Computed values

β-Si3N4(0001) functionalized with NH2 at 6.0/nm² and NH at 6.0/nm², band of the rock of NH2 bonded to two Si (one mode per cell) at the reacting site after the step N-MoCl4* + NH3 → N-MoCl3(NH2)* + HCl (earlier: MoCl5 binds at N-H and loses Cl as HCl; one surface proton had also moved), 1.5 nm² cell
functional: rev-vdW-DF2
remark: not checked against measurements; the product may have lower forms
infrared band strength per cell for out-of-plane polarisation: 4.5 km/mol

OH-terminated α-cristobalite SiO2(101) with 4.9 single Si-OH groups per nm², band of the bend of CH bonded to two C and Hf (the 2nd highest in wavenumber of 6 such; 2 modes per cell) at the reacting site before the step O-Hf(C5H5)2Cl* + H2O → O-Hf(C5H5)2(OH)* + HCl (earlier: HfCp2Cl2 binds at O-H and loses Cl as HCl), 1.6 nm² cell
functional: rev-vdW-DF2
remark: not checked against measurements
infrared band strength per cell for out-of-plane polarisation: 0.1 km/mol

Si(100)-2×1 saturated with one NH2 and one H per dimer (NH2 groups aligned on one side of the row), band of the N-C stretch of CH3 bonded to N (mixed with the C-C stretch of CH3 bonded to C; N-C stretch of CH2 bonded to C and N; 2 modes per cell) at the reacting site after the step N-H* + Hf(NEtMe)4 → N-Hf(NEtMe)3* + HNEtMe, 1.2 nm² cell
functional: DFT (PBEsol)
remark: not checked against measurements; the product may have lower forms
infrared band strength per cell for out-of-plane polarisation: 17 km/mol